Simulation summary

Task: estimate the DFT (PBEsol) result for monoclinic ordered Cd$_{0.5}$Hg$_{0.5}$Se$_{0.5}$Te$_{0.5}$ (space group Pm, No. 6) (uniaxially strained by -0.8% along [001]) (remark: without LO-TO splitting).
Answer: highest optical phonon frequency at Γ 174 cm-1